non-crystalline In–Ga–Zn oxide with [In]:[Ga]:[Zn] = 1:1:4, Zn atom (bonded to 3 O and 1 H; to 4 O without the defect; 1.56 Å from the defect) at an O vacancy holding one H (charge -1; as H on metal; the missing O was bonded to 1 In and 3 Zn; nearest metals Zn at 1.6 Å, Zn at 1.8 Å, In at 2.0 Å, Zn at 2.1 Å and Zn at 3.5 Å) by LAK on r2SCAN geometries (remark: such values missed their lab check; a learned potential made the glass; it may ionize in a larger cell; metals trap two of the electrons, and in HSE06 such forms are almost never as stable as charge +1) -> nuclear quadrupole coupling constant C_Q of ⁶⁷Zn 24.1 MHz
low-density amorphous structure of InGaZnO₄ at 5.24 grams per cubic centimetre, Zn atom (bonded to 4 O; 3.42 Å from the defect) at interstitial H (charge +1; as a hydroxyl; nearest metals Zn at 2.4 Å, In at 2.6 Å, In at 2.9 Å, In at 3.1 Å and Ga at 3.2 Å) by HSE06 on r2SCAN geometries (remark: such values missed their lab check; a learned potential made the glass; the sign means little, as η is near 1) -> nuclear quadrupole coupling constant C_Q of ⁶⁷Zn -14.3 MHz
amorphous indium-zinc oxide (1:3 In:Zn), Zn atom (bonded to 4 O; 3.84 Å from the defect) at an O vacancy (charge 0; the missing O was bonded to 2 In and 2 Zn; nearest metals Zn at 1.6 Å, In at 2.0 Å, Zn at 2.2 Å, In at 2.6 Å and Zn at 2.7 Å) by DFT (r2SCAN) (remark: such values missed their lab check; a learned potential made the glass; it may ionize in a larger cell) -> nuclear quadrupole coupling constant C_Q of ⁶⁷Zn 15.0 MHz, EFG asymmetry parameter η 0.42
amorphous In-Ga-Zn oxide (In:Ga:Zn = 1:3:2), Zn atom (bonded to 4 O at 1.90 to 2.07 Å), defect-free, quenched sample 4 by HSE06 on r2SCAN geometries (remark: such values missed their lab check; a learned potential made the glass) -> nuclear quadrupole coupling constant C_Q of ⁶⁷Zn 19.0 MHz
amorphous In-Ga-Zn oxide (In:Ga:Zn = 1:1:2), Zn atom (bonded to 4 O; 2.51 Å from the defect) at interstitial H (charge +1; as a hydroxyl; nearest metals Ga at 2.4 Å, Zn at 2.5 Å, Ga at 3.2 Å, In at 3.3 Å and In at 3.6 Å) by LAK on r2SCAN geometries (remark: such values missed their lab check; a learned potential made the glass) -> nuclear quadrupole coupling constant C_Q of ⁶⁷Zn -16.1 MHz